DFT results

r2SCAN meta-GGA predicts that AuFe₂Sc₅ (I4/mcm) has a nearest neighbours (Fe–Fe) of 2.24 Å, a nearest neighbours (Sc–Fe) of 2.76 Å and a nearest neighbours (Sc–Au) of 2.92 Å.
r2SCAN meta-GGA gives Al₂InY₆ (Immm) a nearest neighbours (Al–Al) of 2.58 Å, a nearest neighbours (Y–Al) of 2.95 Å and a nearest neighbours (Y–In) of 3.24 Å.
r2SCAN+U gives PuIn₂KI₆ (R3) a nearest neighbours (Pu–I) of 3.11 Å, a nearest neighbours (In–I) of 3.44 Å and a nearest neighbours (K–I) of 3.47 Å.
r2SCAN meta-GGA predicts that TaSeS2 (Pnma) has a nearest neighbours (Ta–S) of 2.48 Å and a nearest neighbours (Ta–Se) of 2.60 Å.
r2SCAN meta-GGA predicts that AuCuNi (C2/m) has a nearest neighbours (Ni–Ni) of 2.48 Å, a nearest neighbours (Cu–Cu) of 2.53 Å and a nearest neighbours (Ni–Au) of 2.64 Å.
r2SCAN+rVV10 gives copper antimony ditelluride (Pna2₁) a nearest neighbours (Cu–Te) of 2.55 Å and a nearest neighbours (Sb–Te) of 2.84 Å.
r2SCAN meta-GGA gives Ca2LaPdPt2Sn3 (Amm2) a nearest neighbours (Pd–Sn) of 2.80 Å, a nearest neighbours (Pt–Sn) of 2.82 Å, a nearest neighbours (La–Pt) of 3.04 Å and a nearest neighbours (Ca–Pd) of 3.06 Å.
r2SCAN meta-GGA gives Pd₃Hf₂ (Cmcm) a nearest neighbours (Hf–Pd) of 2.73 Å.
r2SCAN+rVV10 gives Sr2CaBi2Cu2O8 (I4/mmm) a nearest neighbours (Cu–O) of 1.85 Å, a nearest neighbours (Bi–O) of 2.03 Å, a nearest neighbours (Ca–O) of 2.43 Å and a nearest neighbours (Sr–O) of 2.59 Å.
r2SCAN meta-GGA predicts that Ru₆Nb₅Ta (Immm) has a nearest neighbours (Ta–Ru) of 2.62 Å, a nearest neighbours (Nb–Ru) of 2.67 Å and a nearest neighbours (Nb–Nb) of 2.81 Å.
r2SCAN+rVV10 predicts that USc₂K₂S₆ (C2/m) has a nearest neighbours (Sc–S) of 2.60 Å, a nearest neighbours (U–S) of 2.69 Å and a nearest neighbours (K–S) of 3.13 Å.
r2SCAN meta-GGA predicts that Mn₅Ta₄Hf (P4/mmm) has a nearest neighbours (Ta–Mn) of 2.60 Å and a nearest neighbours (Hf–Mn) of 2.72 Å.
r2SCAN+rVV10 predicts that Sn₅Sb₄Se (I4/mmm) has a nearest neighbours (Sn–Se) of 3.00 Å and a nearest neighbours (Sn–Sb) of 3.02 Å.
r2SCAN meta-GGA gives NbTi₂Si (P4/mmm) a nearest neighbours (Ti–Nb) of 2.75 Å and a nearest neighbours (Ti–Si) of 2.75 Å.
r2SCAN meta-GGA predicts that Sn₄TaTi (I4/mcm) has a nearest neighbours (Ti–Ta) of 2.83 Å and a nearest neighbours (Ta–Sn) of 2.93 Å.
r2SCAN meta-GGA gives Rb₃LuB₂O₆ (P-3m1) a nearest neighbours (B–O) of 1.39 Å, a nearest neighbours (Lu–O) of 2.24 Å and a nearest neighbours (Rb–O) of 2.83 Å.